DFT results

crystal, symmetry, theory, atomic volume [Å³ per atom]
CdHg2Se2Te, Cmc21, r2SCAN meta-GGA, 31.3
ordered CdSe0.75S0.25, No. 38, HSE06 hybrid DFT, 29.6